The reaction Si2H6(g) → Si2H5* + H* (dissociative adsorption) at the two atoms of one dimer (bare Si and bare Si) on clean Si(001)-2×1, calculated in a cell of four dimers (A = 1.18 nm² per surface cell) was studied in r²SCAN+rVV10, where its length of the new Si-Si bond in the product equals 2.34 Å and its length of the new H-Si bond in the product equals 1.49 Å.